Computed values

With DFT-PBEsol, we obtain for Si8C7Ge (Pm, No. 6) (biaxial ε_∥ = -1%, (100) plane) a density of electronic states g(E) within roughly 0.4 eV on either side of the Fermi level of 0.077 states/eV per atom, an energy relative to the unstrained structure of 3.229 meV per atom and a mean biaxial stress (tension positive) of -3.981 GPa. Calculations on rock-salt LaS with r²SCAN+rVV10 yield a density of electronic states g(E) within roughly 0.4 eV on either side of the Fermi level of 0.506 states/eV per atom. Calculations on Cr2MoO9 (P-3m1, No. 164) (at the lattice parameters of Re2MoO9) with SCAN (remark: doubtful) yield a density of electronic states g(E) within roughly 0.4 eV on either side of the Fermi level of 0.563 states/eV per atom. With DFT (LDA), we obtain for TiTa5Al2C4 (P3m1, No. 156) (-2.4% strain applied along the [11-20] axis) a density of electronic states g(E) within roughly 0.4 eV on either side of the Fermi level of 0.279 states/eV per atom, an energy relative to the unstrained structure of 9.753 meV per atom and an axial stress under uniaxial loading (tensile positive) of -9.871 GPa.